Computed values

a learned potential, harmonic, on a structure that the potential relaxed and DFT didn't predicts that CrSO4F in I-4 has a lowest Γ-point optical phonon frequency from a machine-learned potential (negative if imaginary) of 214 cm-1, an ω_max(Γ) (MLIP, no LO-TO splitting) of 1102 cm-1, a lowest phonon frequency at cell-doubling wavevectors from a machine-learning potential (negative if imaginary) of 132 cm-1, a frequency of the most unstable phonon mode with a machine-learned interatomic potential (negative, or 0 if all modes are stable) of 0 cm-1, a phonon ω_max (MLIP) of 1260 cm-1 and an average phonon frequency from a machine-learning interatomic potential of 513 cm-1.